Calculated properties

According to linear response in r²SCAN, Nb5YC6 in C2/m (spin-orbit: if heavy) has an electron-phonon coupling λ in r2SCAN, with any correction for spin-orbit coupling of 0.89.

At the linear response in r²SCAN level, Rh2CaAs2 in I4/mmm (spin-orbit: if heavy) shows an electron-phonon coupling λ in r2SCAN, with any correction for spin-orbit coupling of 0.76.

At the linear response in r²SCAN level, CaC7 in Cmmm (spin-orbit: if heavy) shows an electron-phonon coupling λ in r2SCAN, with any correction for spin-orbit coupling of 1.04.

At the linear response in r²SCAN level, AlRh4Sc3 in P4/mmm (spin-orbit: if heavy) shows an electron-phonon coupling λ in r2SCAN, with any correction for spin-orbit coupling of 0.09.

At the linear response in r²SCAN level, NbZr2C3 in P63/mmc (spin-orbit: if heavy) shows an electron-phonon coupling λ in r2SCAN, with any correction for spin-orbit coupling of 1.12.

At the linear response in r²SCAN level, Sc4O3 in Cmmm (spin-orbit: if heavy) shows an electron-phonon coupling λ in r2SCAN, with any correction for spin-orbit coupling of 0.70.

At the linear response in r²SCAN level, RhRu2TcB4 in P-6m2 (spin-orbit: if heavy) shows an electron-phonon coupling λ in r2SCAN, with any correction for spin-orbit coupling of 0.30.

According to linear response in r²SCAN, RuFe4Si5 in Pmma (spin-orbit: if heavy) has an electron-phonon coupling λ in r2SCAN, with any correction for spin-orbit coupling of 0.08.

At the linear response in r²SCAN level, ScGe in Cmcm shows an electron-phonon coupling λ in r2SCAN, with any correction for spin-orbit coupling of 0.27.